{"formula": "YGaI", "sg": "P-3m1", "xc": "r2SCAN+D3(BJ)", "E_f [eV/atom]": -1.37}
{"formula": "MnNi2Al3", "sg": "P4/mmm", "xc": "MACE-MPA-0 (machine-learned potential)", "E_f [eV/atom]": -0.53}
{"formula": "TaPd9Ga2", "sg": "I4/mmm", "case": "I4/mmm order with 67% unlike pairs", "xc": "PET-OMat-S (machine-learned potential)", "E_f [eV/atom]": -0.49}
{"formula": "Mg4Pd3Cd", "sg": "R-3m", "xc": "LAK", "remark": "doubtful: it includes the strain energy of another functional's geometry", "E_f [eV/atom]": -0.48}
{"formula": "HfTaNbN3", "sg": "P3m1", "xc": "r2SCAN", "E_f [eV/atom]": -1.39}
{"formula": "Au7Al", "sg": "Fm-3m", "xc": "HSE06", "E_f [eV/atom]": -0.10}
{"formula": "Sc4RhPd2Ga", "sg": "R-3m", "xc": "r2SCAN", "E_f [eV/atom]": -0.90}
{"formula": "Pt4CoNiCu8", "sg": "P2/m", "xc": "r2SCAN", "remark": "doubtful: it includes the strain energy of another functional's geometry", "E_f [eV/atom]": -0.05}
{"formula": "AuHg2GaTe4", "sg": "I-42m", "xc": "PET-OMat-S (machine-learned potential)", "E_f [eV/atom]": -0.20}
{"formula": "LaNi3PtGa6", "sg": "Amm2", "xc": "PBEsol", "E_f [eV/atom]": -0.58}
{"formula": "Mo8Ni", "sg": "I4/mmm", "xc": "r2SCAN", "E_f [eV/atom]": 0.12}
{"formula": "BaAg2AlSe4", "sg": "I-42m", "xc": "r2SCAN+SOC", "remark": "doubtful: it includes the strain energy of another functional's geometry", "E_f [eV/atom]": -1.01}